Computed values

Li2Pd3B (No. 212), r2SCAN lattice parameters and atomic positions by PBEsol + Boltzmann transport with a constant mean free path (remark: the same calculation in r2SCAN missed its lab check) => apparent carrier concentration from the magnitude of the mean Hall coefficient at 295 K 1.14 ×10²² cm⁻³, 295 K Hall mobility per nm of MFP 2.47 cm²/Vs
NbRuB (No. 51), structure optimized with r2SCAN, axes chosen so that a > c > b by LAK + Boltzmann transport with a constant mean free path (remark: the same calculation in r2SCAN missed its lab check; so anisotropic that a polycrystal's value can lie far from the mean) => apparent carrier concentration from the magnitude of the mean Hall coefficient at 295 K 1.25 ×10²² cm⁻³, 295 K Hall mobility per nm of MFP 3.30 cm²/Vs
ScRe2O6 (P21/c), r2SCAN structure, axes b < c < a by r2SCAN + Boltzmann transport with a constant mean free path (remark: this method missed its lab check; so anisotropic that a polycrystal's value can lie far from the mean) => apparent carrier concentration from the magnitude of the mean Hall coefficient at 295 K 1.41 ×10²² cm⁻³, 295 K Hall mobility per nm of MFP 1.63 cm²/Vs
LaRh2Si2 (No. 139), r2SCAN lattice parameters and atomic positions by r2SCAN + Boltzmann transport with a constant mean free path (remark: this method missed its lab check; the bands' parts of the mean Hall coefficient nearly cancel, so unequal scattering could change even its sign) => apparent carrier concentration from the magnitude of the mean Hall coefficient at 295 K 12.3 ×10²² cm⁻³, 295 K Hall mobility per nm of MFP 0.323 cm²/Vs
cubic LuCu5, r2SCAN lattice parameters and atomic positions by PBEsol + Boltzmann transport with a constant mean free path (remark: the same calculation in r2SCAN missed its lab check) => apparent carrier concentration from the magnitude of the mean Hall coefficient at 295 K 6.28 ×10²² cm⁻³, 295 K Hall mobility per nm of MFP 0.688 cm²/Vs
RhGe4 (No. 152), r2SCAN lattice parameters and atomic positions by PBEsol + Boltzmann transport with a constant mean free path (remark: the same calculation in r2SCAN missed its lab check; so anisotropic that a polycrystal's value can lie far from the mean) => apparent carrier concentration from the magnitude of the mean Hall coefficient at 295 K 0.539 ×10²² cm⁻³, 295 K Hall mobility per nm of MFP 3.89 cm²/Vs
Ru3Sn7 (No. 229), r2SCAN lattice parameters and atomic positions by r2SCAN + Boltzmann transport with a constant mean free path (remark: this method missed its lab check) => apparent carrier concentration from the magnitude of the mean Hall coefficient at 295 K 0.574 ×10²² cm⁻³, 295 K Hall mobility per nm of MFP 4.26 cm²/Vs
La4C2Br5 (No. 71), r2SCAN-optimized geometry with lattice parameters a < b < c by r2SCAN + Boltzmann transport with a constant mean free path (remark: this method missed its lab check; without dispersion, so weakly bound layers or chains may lie too far apart; may not be converged; so anisotropic that a polycrystal's value can lie far from the mean; numerically unsure, as it hardly conducts in one direction) => apparent carrier concentration from the magnitude of the mean Hall coefficient at 295 K 0.554 ×10²² cm⁻³
In3Te4 (R-3m), r2SCAN structure by r2SCAN + Boltzmann transport with a constant mean free path (remark: this method missed its lab check; without dispersion, so weakly bound layers or chains may lie too far apart; so anisotropic that a polycrystal's value can lie far from the mean) => apparent carrier concentration from the magnitude of the mean Hall coefficient at 295 K 0.243 ×10²² cm⁻³, 295 K Hall mobility per nm of MFP 6.05 cm²/Vs
PbPt2O4 (No. 2), r2SCAN-optimized geometry with lattice parameters a < b < c by r2SCAN + Boltzmann transport with a constant mean free path (remark: this method missed its lab check; the bands' parts of the mean Hall coefficient nearly cancel, so unequal scattering could change even its sign; so anisotropic that a polycrystal's value can lie far from the mean) => apparent carrier concentration from the magnitude of the mean Hall coefficient at 295 K 2.62 ×10²² cm⁻³, 295 K Hall mobility per nm of MFP 0.836 cm²/Vs
thiospinel copper cobalt sulfide, r2SCAN lattice parameters and atomic positions by LAK + Boltzmann transport with a constant mean free path (remark: the same calculation in r2SCAN missed its lab check) => apparent carrier concentration from the magnitude of the mean Hall coefficient at 295 K 1.03 ×10²² cm⁻³, 295 K Hall mobility per nm of MFP 2.98 cm²/Vs
CaAu5 (F-43m), r2SCAN structure by r2SCAN + Boltzmann transport with a constant mean free path (remark: this method missed its lab check) => apparent carrier concentration from the magnitude of the mean Hall coefficient at 295 K 5.16 ×10²² cm⁻³, 295 K Hall mobility per nm of MFP 0.608 cm²/Vs
La2CuGe6 (No. 38), at the r2SCAN equilibrium geometry, lattice constants ordered b < a < c by r2SCAN + SOC + Boltzmann transport with a constant mean free path (remark: the same calculation in r2SCAN missed its lab check; so anisotropic that a polycrystal's value can lie far from the mean) => apparent carrier concentration from the magnitude of the mean Hall coefficient at 295 K 0.611 ×10²² cm⁻³, 295 K Hall mobility per nm of MFP 3.97 cm²/Vs
NbNiAs2 (No. 62), at the r2SCAN equilibrium geometry, lattice constants ordered b < a < c by HSE06 + Boltzmann transport with a constant mean free path (remark: the same calculation in r2SCAN missed its lab check) => apparent carrier concentration from the magnitude of the mean Hall coefficient at 295 K 1.62 ×10²² cm⁻³, 295 K Hall mobility per nm of MFP 1.50 cm²/Vs
Ca5Ge3 (No. 140), r2SCAN lattice parameters and atomic positions by r2SCAN + Boltzmann transport with a constant mean free path (remark: this method missed its lab check; the structure isn't fully relaxed; its Fermi surface is small, so slight doping could change this greatly; the bands' parts of the mean Hall coefficient nearly cancel, so unequal scattering could change even its sign) => apparent carrier concentration from the magnitude of the mean Hall coefficient at 295 K 0.596 ×10²² cm⁻³, 295 K Hall mobility per nm of MFP 0.596 cm²/Vs
SrNiGe2 (Cmcm), r2SCAN structure, axes c < a < b by r2SCAN + Boltzmann transport with a constant mean free path (remark: this method missed its lab check; so anisotropic that a polycrystal's value can lie far from the mean) => apparent carrier concentration from the magnitude of the mean Hall coefficient at 295 K 6.78 ×10²² cm⁻³, 295 K Hall mobility per nm of MFP 0.668 cm²/Vs
RbAu5 (No. 191), r2SCAN lattice parameters and atomic positions by PBEsol + Boltzmann transport with a constant mean free path (remark: the same calculation in r2SCAN missed its lab check) => apparent carrier concentration from the magnitude of the mean Hall coefficient at 295 K 3.49 ×10²² cm⁻³, 295 K Hall mobility per nm of MFP 0.927 cm²/Vs
argentic oxide (No. 131), r2SCAN lattice parameters and atomic positions by HSE06 + Boltzmann transport with a constant mean free path (remark: the same calculation in r2SCAN missed its lab check) => apparent carrier concentration from the magnitude of the mean Hall coefficient at 295 K 3.81 ×10²² cm⁻³, 295 K Hall mobility per nm of MFP 0.830 cm²/Vs
B2 MgTl, r2SCAN lattice parameters and atomic positions by HSE06 + Boltzmann transport with a constant mean free path (remark: the same calculation in r2SCAN missed its lab check) => apparent carrier concentration from the magnitude of the mean Hall coefficient at 295 K 9.79 ×10²² cm⁻³, 295 K Hall mobility per nm of MFP 0.739 cm²/Vs
shandite-type Rh3In2S2, r2SCAN lattice parameters and atomic positions by r2SCAN + SOC + Boltzmann transport with a constant mean free path (remark: the same calculation in r2SCAN missed its lab check) => apparent carrier concentration from the magnitude of the mean Hall coefficient at 295 K 1.21 ×10²² cm⁻³, 295 K Hall mobility per nm of MFP 2.53 cm²/Vs
YCoSi2 (No. 63), relaxed using the r2SCAN functional, c the shortest axis and b the longest by PBEsol + Boltzmann transport with a constant mean free path (remark: the same calculation in r2SCAN missed its lab check; so anisotropic that a polycrystal's value can lie far from the mean) => apparent carrier concentration from the magnitude of the mean Hall coefficient at 295 K 3.49 ×10²² cm⁻³, 295 K Hall mobility per nm of MFP 1.42 cm²/Vs
Mg2Ga (No. 190), r2SCAN lattice parameters and atomic positions by HSE06 + Boltzmann transport with a constant mean free path (remark: the same calculation in r2SCAN missed its lab check) => apparent carrier concentration from the magnitude of the mean Hall coefficient at 295 K 9.44 ×10²² cm⁻³, 295 K Hall mobility per nm of MFP 0.299 cm²/Vs
SrBi3 (No. 221), r2SCAN lattice parameters and atomic positions by r2SCAN + Boltzmann transport with a constant mean free path (remark: this method missed its lab check; without dispersion, so weakly bound layers or chains may lie too far apart; the bands' parts of the mean Hall coefficient nearly cancel, so unequal scattering could change even its sign) => apparent carrier concentration from the magnitude of the mean Hall coefficient at 295 K 5.02 ×10²² cm⁻³, 295 K Hall mobility per nm of MFP 0.956 cm²/Vs
CsCl-type RhZn, r2SCAN lattice parameters and atomic positions by r2SCAN + Boltzmann transport with a constant mean free path (remark: this method missed its lab check) => apparent carrier concentration from the magnitude of the mean Hall coefficient at 295 K 3.93 ×10²² cm⁻³, 295 K Hall mobility per nm of MFP 2.16 cm²/Vs